linear response in r2SCAN gives tetragonal ScZrN₂ (scandium zirconium nitride) (P4/mmm) an electron-phonon coupling λ of 0.42.

DFT (r2SCAN) predicts that the (010) surface of TiVW2 (Immm) has a work function of 4.77 eV.

r2SCAN+U gives monoclinic Ge1 In2 Ni1 O6 (P2₁/c) a bulk modulus of 193 GPa.

r2SCAN+rVV10 gives the (210) surface plane of orthorhombic ordered Mg₀.₇₅Cd₀.₂₅Se (Pmn2₁) a surface energy of 0.55 J/m2.

r2SCAN+U predicts that the (100) surface plane of monoclinic Ca1 Fe1 Mg1 Na1 O12 Si4 (C2) has a surface energy of 1.58 J/m2.

DD-r2SCANH predicts that brownmillerite Ca₂Al₂O₅ has a computed band gap of 6.95 eV.

DFT (r2SCAN) predicts that monoclinic Ba₄Ta₂₅O₄₀ (barium tantalum oxide) (P2/m) has a density of 10.61 g/cm³, an energy above competing phases of 28 meV/atom, a cohesive energy of 7.37 eV/atom and a states at Fermi level of 0.15 per eV per atom.

DFT (r2SCAN) predicts that tetragonal Cd2 Ge1 S4 (I4̄2m) has a density of 3.98 g/cm³, an energy above competing phases of -4 meV/atom and a cohesive energy of 3.17 eV/atom.

r2SCAN+rVV10 gives rhombohedral Na1 Sb1 Te2 (R3̄m) a density of 5.36 g/cm³, an energy above competing phases of -30 meV/atom and a cohesive energy of 2.77 eV/atom. When Na1 Sb1 Te2 (cubic, Fm-3m) is measured, the density is 5.24 g/cm³ (calculated from lattice parameters; quenched, metastable).

r2SCAN+U gives Ba2SrY2Cu2PtO10 (C2/m) a computed least direct gap of 2.00 eV.

DFT (r2SCAN) gives rhombohedral InSnTe (indium tin telluride) (R3̄m) a bulk modulus of 20 GPa.

r2SCAN+rVV10 predicts that orthorhombic Ho4 Sb3 Te1 (Pmmm) has a volume of 28.8 Å³/atom.

r2SCANh predicts that Na2ZnGeO4 (Pc) has an energy of formation of -1.90 eV/atom.

r2SCAN+U with independent particles and r2SCAN+U's gap gives orthorhombic Cl1 Cu3 O8 Se2 Y1 (Pmmn) a spread of the onset of absorption between polarisations of 0.01 eV, an electronic permittivity by independent particles of 4.30, an absorption coefficient at 589 nm of 0.14 per μm and a limiting solar efficiency of a film 50 nm thick of 5.5 %.

HSE06, on the structure from r2SCAN+U, of the electrons alone, at long wavelengths predicts that NiMnSc2O6 (P21/c) has a refractive index of 2.350 and a birefringence of 0.077.

Boltzmann equation in r2SCAN+rVV10 gives BiSbTe2S (R3m) a share of the lattice thermal conductivity that is tunnelling between modes at 300 K by the Boltzmann equation in r2SCAN of 10.74 %, a ratio of the best direction's lattice thermal conductivity to the worst's at 300 K by the Boltzmann equation in r2SCAN of 3.73, a lattice thermal conductivity in r2SCAN with dispersion forces at 300 K in the worst direction of 0.522 W/(m K), a mean width of the phonons, as a share of their frequency, in r2SCAN with dispersion forces at 300 K of 4.2 % and a mean lattice thermal conductivity at 300 K by the Boltzmann equation in r2SCAN of 1.47 W/(m K).